| formula | space group | case | theory | density of states N(E) averaged over approximately E_F ± 0.2 eV [states/eV per atom] |
|---|---|---|---|---|
| tetragonal CuTa2As4 | P-4m2 | on the lattice of Zr2CuAs4 | HSE06 | 0.316 |